{"formula": "Na₉NTe₃", "sg": "Pm3̄m", "xc": "DFT-PBEsol", "bulk modulus B_0 [GPa]": 25}
{"formula": "InGa₆N₇", "sg": "R3m", "xc": "PET-OMat-S (machine-learned potential)", "bulk modulus B_0 [GPa]": 155}
{"formula": "OsAlO4", "sg": "P21/c", "xc": "MACE-MPA-0 (machine-learned potential)", "bulk modulus B_0 [GPa]": 202}
{"formula": "La₂Rh₄GaAl₃", "sg": "P4̄m2", "xc": "DFT-r2SCAN", "bulk modulus B_0 [GPa]": 120}
{"formula": "Ca₃HgO", "sg": "Pm3̄m", "case": "on the lattice of Ca3ZnO", "xc": "DFT-PBEsol", "bulk modulus B_0 [GPa]": 58}
{"formula": "V₂TiWS₈", "sg": "Pmm2", "xc": "rVV10", "bulk modulus B_0 [GPa]": 52}
{"formula": "Ba₂GaBi₂", "sg": "Cmc2₁", "xc": "PET-MAD-S 1.6 (machine-learned potential)", "bulk modulus B_0 [GPa]": 26}
{"formula": "Pb4CdS2Se3", "sg": "R-3m", "xc": "DFT-PBEsol", "bulk modulus B_0 [GPa]": 60}